DFT results

pair of neutral Ne and Cs atoms in vacuum, ΔE = E_pair − ΣE_atom, lowest electronic state identified; scalar-relativistic r2SCAN (remark: not checked against measurements); energy relative to the separated atoms at R = 2 Å: 2.796 eV; energy relative to the separated atoms at R = 2.2 Å: 1.340 eV; energy relative to the separated atoms at R = 2.4 Å: 0.627 eV; energy relative to the separated atoms at R = 2.6 Å: 0.291 eV; energy relative to the separated atoms at R = 2.8 Å: 0.137 eV; energy relative to the separated atoms at R = 3 Å: 0.068 eV
pair of neutral C and Ru atoms in vacuum, ΔE = E_pair − ΣE_atom, lowest electronic state identified; scalar-relativistic MP2 (remark: not checked against measurements); energy relative to the separated atoms at R = 0.45 Å: 735.9 eV; energy relative to the separated atoms at R = 0.5 Å: 544.9 eV; energy relative to the separated atoms at R = 0.6 Å: 309.8 eV; energy relative to the separated atoms at R = 0.7 Å: 175.6 eV; energy relative to the separated atoms at R = 0.8 Å: 95.57 eV; energy relative to the separated atoms at R = 0.9 Å: 49.90 eV